Simulation summary

Calculations on the (211) face of anti-Th3P4-type As3Pr4 (another cut) with r2SCAN+rVV10 yield a surface formation energy of 1.19 J/m2.